DFT results

- B2 CoGa in Pm-3m, Pd substituting for Co, 1 in 16: r²SCAN+rVV10 electronic density of states near the Fermi level (within about 0.4 eV) 0.490 states/eV per atom, spin polarization around the Fermi energy 15.54 %, net spin magnetic moment per cell 7.972 μ_B, highest spin magnetic moment among all atomic sites 0.848 μ_B
- tetragonal MgY<sub>2</sub>Al in P4/mmm, Zn<sub>Al</sub>, 1 of 8 replaced: DFT-PBEsol electronic density of states near the Fermi level (within about 0.4 eV) 0.766 states/eV per atom
- tetragonal GaSn<sub>2</sub>Sb in I-42d: rev-vdW-DF2 electronic density of states near the Fermi level (within about 0.4 eV) 0.099 states/eV per atom
- tetragonal Rh<sub>2</sub>CoAl<sub>4</sub> in P4/mmm, Ir<sub>Rh</sub> (site 1 of 2), 1 of 8 replaced: hybrid DFT (HSE06) electronic density of states near the Fermi level (within about 0.4 eV) 0.284 states/eV per atom
- tetragonal MnGaGe in P4/nmm, Co<sub>Mn</sub>, 1 of 8 replaced: DFT (LDA) electronic density of states near the Fermi level (within about 0.4 eV) 0.692 states/eV per atom, spin polarization around the Fermi energy -18.34 %, net spin magnetic moment per cell 13.72 μ_B, highest spin magnetic moment among all atomic sites 2.248 μ_B
- Zr2AuZn in P4/mmm, neutral Zn-on-Au antisite, 32-atom cell: hybrid DFT (HSE06) electronic density of states near the Fermi level (within about 0.4 eV) 0.732 states/eV per atom
- orthorhombic Cu<sub>2</sub>ZnSnO<sub>4</sub> in Pmm2, Ga<sub>Zn</sub>, 1 of 4 replaced: DFT (r2SCAN) electronic density of states near the Fermi level (within about 0.4 eV) 0.138 states/eV per atom, spin polarization around the Fermi energy -47.47 %, net spin magnetic moment per cell 3.011 μ_B, highest spin magnetic moment among all atomic sites 0.626 μ_B
- rhombohedral SrAu<sub>4</sub>CuGa<sub>2</sub> in R-3m, Cd<sub>Cu</sub>, 1 of 4 replaced: hybrid DFT (HSE06) electronic density of states near the Fermi level (within about 0.4 eV) 0.298 states/eV per atom
- TaPd2 in Immm, Na substituting for Ta, 1 in 9: DFT-PBEsol electronic density of states near the Fermi level (within about 0.4 eV) 0.589 states/eV per atom
- Ca8PtIn2 in P-1, Sn substituting for In, 1 in 6: DFT-PBEsol electronic density of states near the Fermi level (within about 0.4 eV) 0.706 states/eV per atom
- triclinic Pt<sub>3</sub>Ag<sub>2</sub> in P1: r²SCAN+rVV10 electronic density of states near the Fermi level (within about 0.4 eV) 0.781 states/eV per atom
- orthorhombic Y<sub>3</sub>Ir in Pnma: DFT-PBEsol electronic density of states near the Fermi level (within about 0.4 eV) 1.031 states/eV per atom
- cubic Mn<sub>2</sub>CoGe in F-43m, Ta<sub>Co</sub>, 1 of 8 replaced: DFT-PBEsol (remark: doubtful) electronic density of states near the Fermi level (within about 0.4 eV) 0.813 states/eV per atom, spin polarization around the Fermi energy 45.13 %, net spin magnetic moment per cell 20.18 μ_B, highest spin magnetic moment among all atomic sites 2.650 μ_B
- monoclinic zirconium disilicide in P2<sub>1</sub>/m: hybrid DFT (HSE06) electronic density of states near the Fermi level (within about 0.4 eV) 0.233 states/eV per atom
- Ba2AgZn3Sb4 in C222: DFT-PBEsol electronic density of states near the Fermi level (within about 0.4 eV) 0.242 states/eV per atom
- Fe2Sc4SiGe3 in Cm: DFT (r2SCAN) electronic density of states near the Fermi level (within about 0.4 eV) 0.690 states/eV per atom, spin polarization around the Fermi energy -19.63 %, highest spin magnetic moment among all atomic sites 2.334 μ_B, ΔH<sub>mix</sub> relative to FeSc<sub>2</sub>Si<sub>2</sub> (Immm) and FeSc<sub>2</sub>Ge<sub>2</sub> (Immm) 3.467 meV/atom